compound; space group; case; theory; DOS near E_F (about ±0.2 eV) [states/eV per atom]
Hf3N3Ta; R3m; on the lattice of Hf3ZrN3; optB88-vdW; 0.467